DFT results

Task: estimate the PET-OMat-S (machine-learned potential) result for Ti2MnRh2CuGa2 [P-4m2].
Answer: bulk modulus K 171 GPa

Task: estimate the MACE-MPA-0 (machine-learned potential) result for Ni6Ag2SnPb11 [Pm].
Answer: bulk modulus K 58 GPa

Task: estimate the DFT-r2SCAN result for Al2GeS [I-42d] (at 4 GPa).
Answer: bulk modulus K 86 GPa

Q: What does DFT-HSE06 give for Cs2Na2Mg4Sb3As [I4mm]?
A: The bulk modulus K is 18 GPa.

Q: What does DFT-r2SCAN give for RuGe [P6/mmm] (constrained to the FeGe lattice)?
A: The bulk modulus K is 301 GPa.

Q: What does DFT-PBEsol give for CsKPb2As2 [P3m1]?
A: The bulk modulus K is 23 GPa.

Task: estimate the EAM (force field) result for Co2NiCu2 [R-3m].
Answer: bulk modulus K 148 GPa

Q: What does DFT-HSE06 give for K2HgTiSe4 [I-42m]?
A: The bulk modulus K is 23 GPa.

Q: What does MACE-MPA-0 (machine-learned potential) give for Sc4InGaN2 [P-6m2]?
A: The bulk modulus K is 95 GPa.

Task: estimate the DFT-PBEsol result for Zr6C2N [P-31m] (remark: doubtful: the cell is unstable against strain in DFT).
Answer: bulk modulus K 129 GPa

Task: estimate the r2SCAN+rVV10 result for PtSe2O8 [C2/m] (constrained to the PtS2O8 lattice).
Answer: bulk modulus K 43 GPa

Task: estimate the DFT-PBEsol result for Cu4NiAl5 [P4/mmm].
Answer: bulk modulus K 140 GPa

Task: estimate the MACE-MPA-0 (machine-learned potential) result for NiAgCuAl [Pmmm].
Answer: bulk modulus K 135 GPa

Q: What does PET-MAD-S 1.6 (machine-learned potential) give for LiYCu4 [F-43m]?
A: The bulk modulus K is 91 GPa.

Q: What does DFT-PBEsol give for Sr4Sb2S [I4/mmm]?
A: The bulk modulus K is 36 GPa.

Q: What does MACE-MPA-0 (machine-learned potential) give for Mn3Fe4 [I4/mmm]?
A: The bulk modulus K is 108 GPa.